PET-OMat-S (machine-learned potential) run on In3Co4Ge in Pmmm, orthorhombic finished: bulk modulus B_0 = 121 GPa
PET-OMAD-S (machine-learned potential) run on TaWGeSi3 in Cm, monoclinic finished: bulk modulus B_0 = 187 GPa
PET-MAD-S 1.6 (machine-learned potential) run on GaAg2BaGe in I-4m2, tetragonal finished: bulk modulus B_0 = 52 GPa
PBEsol run on Nb2Ta3 in C2/m finished: bulk modulus B_0 = 198 GPa
MACE-MPA-0 (machine-learned potential) run on CaAl2Si2O8 in P-3 finished: bulk modulus B_0 = 94 GPa; vs measured: CaAl2Si2O8 (anorthite P-1): bulk modulus 83.3 GPa (single crystal, isothermal, K' fixed at 4, Al-Si order parameter 0.92, single-crystal X-ray diffraction)
PET-OMat-S (machine-learned potential) run on Zn2Mg3Au in Amm2, orthorhombic finished: bulk modulus B_0 = 60 GPa
PET-OMat-S (machine-learned potential) run on In2AuNi in P-3m1, trigonal finished: bulk modulus B_0 = 77 GPa
PBEsol run on Mo3Ta4 in R-3m, rhombohedral finished: bulk modulus B_0 = 240 GPa
MACE-MPA-0 (machine-learned potential) run on MoLa6O12 in R-3, rhombohedral finished: bulk modulus B_0 = 117 GPa
PBEsol run on TlLiC in F-43m, cubic finished: bulk modulus B_0 = 82 GPa
SevenNet-0 (machine-learned potential) run on GaCd2CsSe4 in I-42m, tetragonal finished: bulk modulus B_0 = 32 GPa
PBEsol run on Ga2CaO4 in Fd-3m, cubic finished: bulk modulus B_0 = 158 GPa
PBEsol run on CsHF2 in R-3m finished: bulk modulus B_0 = 17 GPa
PET-OMat-S (machine-learned potential) run on In3ZnAl2Pt3Ba3 in Cm, monoclinic finished: bulk modulus B_0 = 48 GPa
PET-OMat-S (machine-learned potential) run on Ni7Rh in Fm-3m, cubic finished: bulk modulus B_0 = 200 GPa
PBEsol run on Ti6BP2 in P-62m, hexagonal finished: bulk modulus B_0 = 175 GPa
r²SCAN run on Ge3SiO8 in C2/m, monoclinic finished: bulk modulus B_0 = 264 GPa
HSE06 run on AlNiFeTa in F-43m, cubic finished: bulk modulus B_0 = 194 GPa
PET-OMAD-S (machine-learned potential) run on Al4HgIn3Zn4 in I4mm, tetragonal finished: bulk modulus B_0 = 59 GPa
PBEsol run on AlMo2WC2 in P6_3/mmc, hexagonal finished: bulk modulus B_0 = 239 GPa
MACE-MPA-0 (machine-learned potential) run on Ru4NiCo in P4/mmm, tetragonal finished: bulk modulus B_0 = 250 GPa
PET-OMat-S (machine-learned potential) run on Rh9Ta2Zr in P-3m1, trigonal finished: bulk modulus B_0 = 242 GPa
HSE06 run on La3AlS in Pm-3m finished: bulk modulus B_0 = 56 GPa
rVV10 run on I8Br3Cl in P1, triclinic finished: bulk modulus B_0 = 13 GPa
PET-MAD-S 1.6+D3(BJ) (machine-learned potential) run on BiAgLi2F6 in R3, rhombohedral finished: bulk modulus B_0 = 48 GPa
PBEsol run on InY2O in R-3m, rhombohedral finished: bulk modulus B_0 = 92 GPa
PBEsol run on CsO3Cl in R3m, rhombohedral finished: bulk modulus B_0 = 16 GPa
EAM (force field) run on Co2NiCu5 in I4/mmm, tetragonal finished: bulk modulus B_0 = 129 GPa
optB88-vdW run on Li2TeI3Br3 in Cm, monoclinic finished: bulk modulus B_0 = 14 GPa
HSE06 run on CrVMoTaC2 in P4mm, tetragonal finished: bulk modulus B_0 = 294 GPa
PBEsol run on AuAgBr6 in R-3 finished: bulk modulus B_0 = 15 GPa
PET-MAD-S 1.6+D3(BJ) (machine-learned potential) run on TaKF6 in R-3m, rhombohedral finished: bulk modulus B_0 = 26 GPa